Relaxed structures from a DFT study of Ni(CH2CHCH2)2 adsorbed on Ni/Si-terminated NiSi(111) precovered with 2.6 H per nm²

They can include metastable forms and reference structures, such as a clean host or a free molecule. Learned potentials proposed many of the starting structures, and made any amorphous part.

A slab (C6H13Ni43Si48), relaxed in rev-vdW-DF2 with the first 51 atoms held:
110
Lattice="12.2077 0 0 -3.6401 9.4845 0 0 0 25" pbc="T T F"
Si 10.925 0.632 6
Si 5.643 3.794 6
Si 0.36 6.955 6
Ni 10.224 2.833 6.214
Ni 4.942 5.995 6.214
Ni -0.341 9.156 6.214
Si 5.426 0.475 6.349
Si 0.144 3.637 6.349
Si 7.069 6.798 6.349
Si 1.746 1.488 6.425
Si 8.671 4.65 6.425
Si 3.389 7.811 6.425
Ni 3.874 2.291 6.56
Ni -1.409 5.453 6.56
Ni 5.516 8.614 6.56
Si 8.455 1.331 6.774
Si 3.172 4.492 6.774
Si -2.11 7.654 6.774
Ni 6.365 2.25 7.511
Ni 1.083 5.412 7.511
Ni 8.008 8.573 7.511
Ni -0.119 1.743 7.78
Ni 6.806 4.905 7.78
Ni 1.523 8.066 7.78
Si 9.998 2.662 8.517
Si 4.716 5.824 8.517
Si -0.567 8.985 8.517
Ni 2.372 1.702 8.731
Ni 9.297 4.863 8.731
Ni 4.015 8.025 8.731
Si 6.102 0.357 8.942
Si 4.499 2.505 8.866
Si 0.82 3.518 8.942
Si -0.783 5.667 8.866
Si 7.745 6.68 8.942
Si 6.142 8.828 8.866
Ni 8.229 1.16 9.077
Ni 2.947 4.321 9.077
Ni -2.336 7.483 9.077
Si 0.603 0.2 9.291
Si 7.528 3.361 9.291
Si 2.246 6.522 9.291
Ni 10.721 1.119 10.028
Ni 5.438 4.28 10.028
Ni 0.156 7.441 10.028
Ni 4.236 0.612 10.296
Ni -1.046 3.773 10.296
Ni 5.879 6.934 10.296
Si 2.147 1.531 11.033
Si 9.072 4.692 11.033
Si 3.789 7.854 11.033
Ni 8.37 6.92 11.222
Ni 6.708 0.572 11.292
Ni 1.414 3.723 11.276
Si 8.851 1.377 11.383
Si 5.144 2.393 11.393
Si -0.114 5.555 11.448
Si -1.681 7.709 11.419
Si 6.806 8.72 11.412
Si 3.561 4.514 11.467
Ni 0.394 0.004 11.554
Ni 7.321 3.213 11.613
Ni 2.032 6.321 11.552
Si 6.632 5.404 11.735
Si 1.302 8.528 11.783
Si -0.329 2.209 11.861
Ni 2.854 0.011 12.615
Ni 9.788 3.151 12.601
Ni 4.479 6.24 12.735
Ni -2.008 5.807 12.779
Ni 4.943 8.909 12.83
Ni 3.268 2.613 12.854
Ni 5.769 2.419 13.527
Si 6.518 0.175 13.647
Si 8.215 6.658 13.589
Ni 7.398 8.822 13.599
Si 1.205 3.567 13.65
Ni 0.466 5.749 13.676
Si 0.939 0.046 13.901
Si 9.507 1.193 13.92
Ni 6.568 4.939 13.89
Si 2.554 6.615 13.86
Si 7.86 2.996 13.98
Si -1.114 7.549 14.02
Ni 1.045 8.258 13.98
Si 4.383 4.222 14.113
Ni -0.603 1.945 14.157
Si -1.21 4.264 14.266
Si 5.848 7.242 14.289
Si 4.183 1.031 14.383
H 7.748 4.332 14.942
Ni 1.843 1.878 14.99
H -1.622 4.42 15.711
H 5.532 7.299 15.763
C 3.8 4.046 15.938
C 10.761 1.587 16.097
H 3.064 4.832 16.169
H 10.482 0.554 16.326
C 4.18 1.51 16.254
H 9.996 2.33 16.341
C 3.213 2.679 16.264
C -0.099 1.946 16.409
H -2.971 9.431 16.542
C 0.963 1.001 16.616
H 5.214 1.748 16.574
H 4.696 4.246 16.565
H 0.08 2.988 16.695
H 3.809 0.667 16.856
H 2.658 2.761 17.213
H 1.645 1.186 17.448

A slab (C6H13Ni43Si48), relaxed in rev-vdW-DF2 with the first 51 atoms held:
110
Lattice="12.2077 0 0 -3.6401 9.4845 0 0 0 25" pbc="T T F"
Si 10.925 0.632 6
Si 5.643 3.794 6
Si 0.36 6.955 6
Ni 10.224 2.833 6.214
Ni 4.942 5.995 6.214
Ni -0.341 9.156 6.214
Si 5.426 0.475 6.349
Si 0.144 3.637 6.349
Si 7.069 6.798 6.349
Si 1.746 1.488 6.425
Si 8.671 4.65 6.425
Si 3.389 7.811 6.425
Ni 3.874 2.291 6.56
Ni -1.409 5.453 6.56
Ni 5.516 8.614 6.56
Si 8.455 1.331 6.774
Si 3.172 4.492 6.774
Si -2.11 7.654 6.774
Ni 6.365 2.25 7.511
Ni 1.083 5.412 7.511
Ni 8.008 8.573 7.511
Ni -0.119 1.743 7.78
Ni 6.806 4.905 7.78
Ni 1.523 8.066 7.78
Si 9.998 2.662 8.517
Si 4.716 5.824 8.517
Si -0.567 8.985 8.517
Ni 2.372 1.702 8.731
Ni 9.297 4.863 8.731
Ni 4.015 8.025 8.731
Si 6.102 0.357 8.942
Si 4.499 2.505 8.866
Si 0.82 3.518 8.942
Si -0.783 5.667 8.866
Si 7.745 6.68 8.942
Si 6.142 8.828 8.866
Ni 8.229 1.16 9.077
Ni 2.947 4.321 9.077
Ni -2.336 7.483 9.077
Si 0.603 0.2 9.291
Si 7.528 3.361 9.291
Si 2.246 6.522 9.291
Ni 10.721 1.119 10.028
Ni 5.438 4.28 10.028
Ni 0.156 7.441 10.028
Ni 4.236 0.612 10.296
Ni -1.046 3.773 10.296
Ni 5.879 6.934 10.296
Si 2.147 1.531 11.033
Si 9.072 4.692 11.033
Si 3.789 7.854 11.033
Ni 6.707 0.561 11.232
Ni 1.435 3.749 11.25
Ni 8.327 6.901 11.318
Si 8.852 1.338 11.424
Si 3.585 4.511 11.424
Si -0.125 5.556 11.434
Si -1.72 7.699 11.437
Si 6.809 8.715 11.417
Si 5.182 2.381 11.461
Ni 7.331 3.154 11.532
Ni 0.399 0.018 11.593
Ni 2.034 6.333 11.567
Si -0.284 2.229 11.715
Si 6.603 5.359 11.776
Si 1.316 8.543 11.794
Ni 9.743 3.082 12.645
Ni 4.474 6.306 12.595
Ni -0.802 9.469 12.71
Ni 3.31 2.587 12.84
Ni -2.042 5.731 12.835
Ni 4.924 8.942 12.791
Si 6.556 0.278 13.622
Ni 5.84 2.565 13.626
Si 1.258 3.346 13.626
Ni 0.526 5.591 13.607
Ni 7.388 8.784 13.605
Ni -0.52 1.821 13.838
Si 7.884 3.545 13.828
Si 2.596 6.461 13.939
Si -0.946 7.361 13.864
Si 0.857 0.062 14.01
Si 4.214 4.352 13.968
Ni 6.337 5.101 13.951
Ni 1.147 8.213 14.001
Si 9.557 1.085 14.081
Si 8.246 6.591 14.116
Si -1.096 4.068 14.239
Si 5.765 7.338 14.272
Si 4.267 1.02 14.356
H 8.967 1.313 15.452
Ni -1.251 8.811 15.468
H -1.452 4.066 15.706
H 5.304 7.421 15.71
H 1.638 1.908 16.004
C 8.676 6.435 16.039
H 9.04 5.401 16.143
C 4.298 1.408 16.245
H 4.259 2.504 16.388
H -0.799 6.23 16.427
H 7.694 6.505 16.533
C 1.851 1.051 16.649
H 5.273 1.054 16.612
C -2.591 7.391 16.666
C -1.222 7.164 16.802
C 3.162 0.709 16.923
H -3.049 8.196 17.245
H 1.031 0.745 17.301
H -0.651 7.628 17.606
H 3.389 0.095 17.798

A slab (C6H13Ni43Si48), relaxed in rev-vdW-DF2 with the first 51 atoms held:
110
Lattice="12.2077 0 0 -3.6401 9.4845 0 0 0 25" pbc="T T F"
Si 10.925 0.632 6
Si 5.643 3.794 6
Si 0.36 6.955 6
Ni 10.224 2.833 6.214
Ni 4.942 5.995 6.214
Ni -0.341 9.156 6.214
Si 5.426 0.475 6.349
Si 0.144 3.637 6.349
Si 7.069 6.798 6.349
Si 1.746 1.488 6.425
Si 8.671 4.65 6.425
Si 3.389 7.811 6.425
Ni 3.874 2.291 6.56
Ni -1.409 5.453 6.56
Ni 5.516 8.614 6.56
Si 8.455 1.331 6.774
Si 3.172 4.492 6.774
Si -2.11 7.654 6.774
Ni 6.365 2.25 7.511
Ni 1.083 5.412 7.511
Ni 8.008 8.573 7.511
Ni -0.119 1.743 7.78
Ni 6.806 4.905 7.78
Ni 1.523 8.066 7.78
Si 9.998 2.662 8.517
Si 4.716 5.824 8.517
Si -0.567 8.985 8.517
Ni 2.372 1.702 8.731
Ni 9.297 4.863 8.731
Ni 4.015 8.025 8.731
Si 6.102 0.357 8.942
Si 4.499 2.505 8.866
Si 0.82 3.518 8.942
Si -0.783 5.667 8.866
Si 7.745 6.68 8.942
Si 6.142 8.828 8.866
Ni 8.229 1.16 9.077
Ni 2.947 4.321 9.077
Ni -2.336 7.483 9.077
Si 0.603 0.2 9.291
Si 7.528 3.361 9.291
Si 2.246 6.522 9.291
Ni 10.721 1.119 10.028
Ni 5.438 4.28 10.028
Ni 0.156 7.441 10.028
Ni 4.236 0.612 10.296
Ni -1.046 3.773 10.296
Ni 5.879 6.934 10.296
Si 2.147 1.531 11.033
Si 9.072 4.692 11.033
Si 3.789 7.854 11.033
Ni 8.355 6.91 11.212
Ni 6.713 0.565 11.262
Ni 1.43 3.732 11.256
Si -1.731 7.718 11.347
Si 8.863 1.352 11.43
Si 5.168 2.387 11.43
Si 3.585 4.525 11.444
Si -0.109 5.553 11.431
Ni 2.041 6.309 11.516
Si 6.824 8.717 11.462
Ni 0.393 0.036 11.61
Ni 7.32 3.204 11.638
Si 6.626 5.404 11.743
Si -0.327 2.229 11.774
Si 1.306 8.537 11.831
Ni 9.785 3.13 12.596
Ni -0.846 9.465 12.629
Ni 4.486 6.274 12.704
Ni 3.313 2.665 12.824
Ni -2.01 5.745 12.794
Ni 4.954 8.924 12.836
Si 6.552 0.232 13.619
Ni 5.742 2.421 13.643
Si 1.229 3.518 13.638
Ni 0.501 5.695 13.634
Si 8.224 6.694 13.582
Ni 7.425 8.858 13.689
Si 2.534 6.647 13.788
Si -1.002 7.456 13.759
Ni 6.592 4.934 13.894
Si 9.581 1.18 14.036
Ni -0.457 1.863 13.957
Si 7.875 2.971 14.01
Si 4.37 4.301 14.109
Ni 1.055 8.316 14.083
Si 0.996 0.044 14.223
Si -1.135 4.141 14.255
Si 5.86 7.259 14.276
Si 4.082 1.026 14.362
H 7.787 4.361 14.922
Ni 2.089 1.965 15.032
H -1.529 4.192 15.712
H 5.519 7.268 15.745
C 3.847 4.465 15.984
C -2.123 8.851 16.038
H 3.286 5.403 16.113
C 0.401 9.442 16.066
H -1.897 7.782 16.193
H 0.647 8.369 16.221
C 2.604 0.353 16.304
H 1.126 4.178 16.355
C 3.082 3.305 16.522
H 4.807 4.57 16.517
C 1.696 3.286 16.628
H -3.039 9.09 16.603
H 4.751 0.535 16.679
H 3.669 2.566 17.072
H 2.467 0.912 17.239
H 1.187 2.598 17.308

A slab (C6H13Ni43Si48), relaxed in rev-vdW-DF2 with the first 51 atoms held:
110
Lattice="12.2077 0 0 -3.6401 9.4845 0 0 0 25" pbc="T T F"
Si 10.925 0.632 6
Si 5.643 3.794 6
Si 0.36 6.955 6
Ni 10.224 2.833 6.214
Ni 4.942 5.995 6.214
Ni -0.341 9.156 6.214
Si 5.426 0.475 6.349
Si 0.144 3.637 6.349
Si 7.069 6.798 6.349
Si 1.746 1.488 6.425
Si 8.671 4.65 6.425
Si 3.389 7.811 6.425
Ni 3.874 2.291 6.56
Ni -1.409 5.453 6.56
Ni 5.516 8.614 6.56
Si 8.455 1.331 6.774
Si 3.172 4.492 6.774
Si -2.11 7.654 6.774
Ni 6.365 2.25 7.511
Ni 1.083 5.412 7.511
Ni 8.008 8.573 7.511
Ni -0.119 1.743 7.78
Ni 6.806 4.905 7.78
Ni 1.523 8.066 7.78
Si 9.998 2.662 8.517
Si 4.716 5.824 8.517
Si -0.567 8.985 8.517
Ni 2.372 1.702 8.731
Ni 9.297 4.863 8.731
Ni 4.015 8.025 8.731
Si 6.102 0.357 8.942
Si 4.499 2.505 8.866
Si 0.82 3.518 8.942
Si -0.783 5.667 8.866
Si 7.745 6.68 8.942
Si 6.142 8.828 8.866
Ni 8.229 1.16 9.077
Ni 2.947 4.321 9.077
Ni -2.336 7.483 9.077
Si 0.603 0.2 9.291
Si 7.528 3.361 9.291
Si 2.246 6.522 9.291
Ni 10.721 1.119 10.028
Ni 5.438 4.28 10.028
Ni 0.156 7.441 10.028
Ni 4.236 0.612 10.296
Ni -1.046 3.773 10.296
Ni 5.879 6.934 10.296
Si 2.147 1.531 11.033
Si 9.072 4.692 11.033
Si 3.789 7.854 11.033
Ni 6.73 0.58 11.209
Ni 1.436 3.735 11.248
Ni 8.334 6.891 11.312
Si 8.868 1.372 11.438
Si 3.588 4.526 11.431
Si -0.129 5.554 11.445
Si -1.713 7.673 11.443
Si 6.796 8.723 11.42
Si 5.169 2.38 11.471
Ni 7.31 3.148 11.54
Ni 0.39 0.011 11.586
Ni 2.037 6.335 11.589
Si -0.31 2.225 11.745
Si 1.367 8.549 11.733
Si 6.576 5.352 11.777
Ni 4.457 6.319 12.616
Ni -0.753 9.455 12.57
Ni 9.742 3.106 12.724
Ni 3.288 2.611 12.839
Ni 4.929 8.977 12.812
Ni -1.994 5.779 12.876
Si 6.562 0.333 13.596
Si 1.251 3.379 13.617
Ni 0.47 5.64 13.618
Si 7.976 6.572 13.635
Ni 7.393 8.781 13.63
Ni 5.739 2.545 13.691
Si 7.795 3.443 13.845
Ni -0.431 1.77 13.892
Ni 1.223 8.21 13.89
Si -2.68 9.419 13.937
Si 4.145 4.386 14.029
Ni 6.287 5.083 13.965
Si 2.543 6.348 14.044
Si 9.589 1.111 14.115
Si -0.951 7.563 14.068
Si 4.172 0.955 14.252
Si -1.048 4.07 14.293
H 9.355 6.007 14.276
Si 5.66 7.378 14.317
H 9.003 1.31 15.493
Ni 0.478 6.943 15.836
H 5.258 7.464 15.768
C 3.799 0.698 16.111
H 2.705 0.617 16.24
C -1.439 4.329 16.155
H 9.733 4.708 16.207
H 1.364 4.394 16.259
H 10.759 3.337 16.644
H 1.947 9.002 16.646
H 4.129 1.588 16.678
C 0.851 8.958 16.656
C 0.87 5.143 16.883
C -0.506 5.239 16.907
C 0.246 8.065 17.535
H 1.478 5.552 17.692
H -0.97 5.817 17.712
H -0.817 8.186 17.769
H 0.839 7.53 18.28

A slab (C6H13Ni43Si48), relaxed in rev-vdW-DF2 with the first 51 atoms held:
110
Lattice="12.2077 0 0 -3.6401 9.4845 0 0 0 25" pbc="T T F"
Si 10.925 0.632 6
Si 5.643 3.794 6
Si 0.36 6.955 6
Ni 10.224 2.833 6.214
Ni 4.942 5.995 6.214
Ni -0.341 9.156 6.214
Si 5.426 0.475 6.349
Si 0.144 3.637 6.349
Si 7.069 6.798 6.349
Si 1.746 1.488 6.425
Si 8.671 4.65 6.425
Si 3.389 7.811 6.425
Ni 3.874 2.291 6.56
Ni -1.409 5.453 6.56
Ni 5.516 8.614 6.56
Si 8.455 1.331 6.774
Si 3.172 4.492 6.774
Si -2.11 7.654 6.774
Ni 6.365 2.25 7.511
Ni 1.083 5.412 7.511
Ni 8.008 8.573 7.511
Ni -0.119 1.743 7.78
Ni 6.806 4.905 7.78
Ni 1.523 8.066 7.78
Si 9.998 2.662 8.517
Si 4.716 5.824 8.517
Si -0.567 8.985 8.517
Ni 2.372 1.702 8.731
Ni 9.297 4.863 8.731
Ni 4.015 8.025 8.731
Si 6.102 0.357 8.942
Si 4.499 2.505 8.866
Si 0.82 3.518 8.942
Si -0.783 5.667 8.866
Si 7.745 6.68 8.942
Si 6.142 8.828 8.866
Ni 8.229 1.16 9.077
Ni 2.947 4.321 9.077
Ni -2.336 7.483 9.077
Si 0.603 0.2 9.291
Si 7.528 3.361 9.291
Si 2.246 6.522 9.291
Ni 10.721 1.119 10.028
Ni 5.438 4.28 10.028
Ni 0.156 7.441 10.028
Ni 4.236 0.612 10.296
Ni -1.046 3.773 10.296
Ni 5.879 6.934 10.296
Si 2.147 1.531 11.033
Si 9.072 4.692 11.033
Si 3.789 7.854 11.033
Ni 6.708 0.569 11.244
Ni 1.424 3.73 11.263
Ni 8.362 6.915 11.258
Si 8.86 1.363 11.43
Si 5.155 2.384 11.442
Si -1.681 7.71 11.424
Si 6.812 8.719 11.393
Ni 7.331 3.161 11.52
Si 3.57 4.507 11.466
Si -0.109 5.554 11.456
Ni 2.037 6.32 11.547
Ni 0.401 0.003 11.554
Si 6.631 5.373 11.744
Si -0.304 2.216 11.846
Si 1.309 8.533 11.786
Ni 2.859 0.024 12.632
Ni 9.768 3.115 12.678
Ni 4.438 6.272 12.713
Ni -2.003 5.795 12.79
Ni 4.941 8.929 12.773
Ni 3.278 2.618 12.88
Si 6.542 0.229 13.608
Ni 5.854 2.539 13.566
Si 8.168 6.592 13.637
Ni 7.409 8.808 13.574
Si 1.198 3.543 13.65
Ni 0.469 5.753 13.68
Si 7.884 3.511 13.84
Si 0.939 0.045 13.899
Ni 6.397 5.118 13.912
Si 2.536 6.676 13.857
Si 9.554 1.119 14.034
Si -1.103 7.545 14
Ni 1.043 8.309 13.985
Ni -0.546 1.934 14.123
Si 4.321 4.266 14.122
Si -1.19 4.239 14.303
Si 5.767 7.358 14.298
Si 4.264 1.09 14.399
Ni 1.906 1.855 15.018
H 8.794 1.282 15.32
H -1.595 4.439 15.74
H 5.39 7.483 15.754
C 3.72 4.109 15.936
H 2.886 4.805 16.122
C 4.389 1.634 16.242
C 11.242 1.652 16.161
H 10.86 0.641 16.338
C 3.298 2.688 16.275
H 5.405 2 16.479
H 10.534 2.423 16.476
C 0.39 1.841 16.609
H 4.566 4.431 16.58
H -2.716 9.249 16.558
C 1.31 0.778 16.71
H 4.161 0.781 16.898
H 0.658 2.829 17.002
H 2.761 2.701 17.237
H 2.154 0.835 17.394

A slab (H3Ni42Si48), relaxed in rev-vdW-DF2 with the first 51 atoms held:
93
Lattice="12.2077 0 0 -3.6401 9.4845 0 0 0 25" pbc="T T F"
Si 10.925 0.632 6
Si 5.643 3.794 6
Si 0.36 6.955 6
Ni 10.224 2.833 6.214
Ni 4.942 5.995 6.214
Ni -0.341 9.156 6.214
Si 5.426 0.475 6.349
Si 0.144 3.637 6.349
Si 7.069 6.798 6.349
Si 1.746 1.488 6.425
Si 8.671 4.65 6.425
Si 3.389 7.811 6.425
Ni 3.874 2.291 6.56
Ni -1.409 5.453 6.56
Ni 5.516 8.614 6.56
Si 8.455 1.331 6.774
Si 3.172 4.492 6.774
Si -2.11 7.654 6.774
Ni 6.365 2.25 7.511
Ni 1.083 5.412 7.511
Ni 8.008 8.573 7.511
Ni -0.119 1.743 7.78
Ni 6.806 4.905 7.78
Ni 1.523 8.066 7.78
Si 9.998 2.662 8.517
Si 4.716 5.824 8.517
Si -0.567 8.985 8.517
Ni 2.372 1.702 8.731
Ni 9.297 4.863 8.731
Ni 4.015 8.025 8.731
Si 6.102 0.357 8.942
Si 4.499 2.505 8.866
Si 0.82 3.518 8.942
Si -0.783 5.667 8.866
Si 7.745 6.68 8.942
Si 6.142 8.828 8.866
Ni 8.229 1.16 9.077
Ni 2.947 4.321 9.077
Ni -2.336 7.483 9.077
Si 0.603 0.2 9.291
Si 7.528 3.361 9.291
Si 2.246 6.522 9.291
Ni 10.721 1.119 10.028
Ni 5.438 4.28 10.028
Ni 0.156 7.441 10.028
Ni 4.236 0.612 10.296
Ni -1.046 3.773 10.296
Ni 5.879 6.934 10.296
Si 2.147 1.531 11.033
Si 9.072 4.692 11.033
Si 3.789 7.854 11.033
Ni 6.721 0.56 11.218
Ni 1.433 3.738 11.245
Ni 8.336 6.89 11.291
Si 8.855 1.357 11.428
Si 3.585 4.514 11.431
Si -1.714 7.658 11.419
Si 6.802 8.711 11.416
Si 5.171 2.369 11.499
Ni 7.31 3.158 11.546
Si -0.115 5.546 11.476
Ni 0.388 0.008 11.572
Ni 2.029 6.332 11.582
Si -0.291 2.226 11.741
Si 6.585 5.366 11.779
Si 1.334 8.55 11.791
Ni -0.777 9.453 12.526
Ni 4.462 6.313 12.611
Ni 9.748 3.092 12.671
Ni -2.016 5.766 12.844
Ni 4.941 8.957 12.806
Ni 3.283 2.607 12.863
Si 6.585 0.271 13.633
Si 1.248 3.464 13.648
Ni 7.416 8.788 13.603
Ni 5.775 2.531 13.717
Ni 0.436 5.683 13.696
Si 8.136 6.547 13.677
Ni -0.415 1.803 13.89
Si 7.846 3.46 13.85
Si -2.677 9.451 13.931
Si 4.177 4.381 14.022
Ni 6.327 5.084 13.961
Si 2.557 6.415 13.959
Si -1.056 7.534 14.013
Ni 1.13 8.199 13.98
Si 9.61 1.11 14.085
Si 4.231 0.917 14.213
Si -1.127 4.083 14.283
Si 5.754 7.355 14.289
H 9.04 1.328 15.464
H -1.496 4.078 15.743
H 5.342 7.44 15.735
